* HfO₂ (polar orthorhombic Pca2₁) doped with Lu on 6.25% of the cation sublattice and charge-balanced by vacancies on 1.56% of O sites, (111) thin film under 0% epitaxial strain, equal biaxial, one Hf₃₀Lu₂O₆₃ SQS supercell, single-domain, Cartesian 1 along the longest lattice vector of the polar cell, 3 along +P with fluorite as the zero of polarization: DFT (LDA) (remark: not checked against measurements) piezoelectric constant d33,f of a clamped film (along its normal) -1.21 pm/V
* Y- and V-codoped o-ZrO₂ (Pca2₁), Y at 6.25% and V at 6.25% of the cation sublattice, σ = 0, Zr₂₈Y₂V₂O₆₄ SQS (one configuration), monodomain, direction 1 = longest axis, direction 3 = +P defined from the fluorite structure: r2SCAN+rVV10 (remark: not checked against measurements; functionals disagree widely) piezoelectric constant d33,f of a clamped film (along c) -9.80 pm/V
* ZrO₂ (polar orthorhombic Pca2₁) doped with Nd on 6.25% of the cation sublattice and charge-balanced by vacancies on 1.56% of O sites, (001) thin film under -2% epitaxial strain, equal biaxial, one Zr₃₀Nd₂O₆₃ SQS supercell, single-domain, Cartesian 1 along the longest lattice vector of the polar cell, 3 along +P with fluorite as the zero of polarization: DFT (r2SCAN) (remark: not checked against measurements) piezoelectric constant d33,f of a clamped film (along its normal) -2.60 pm/V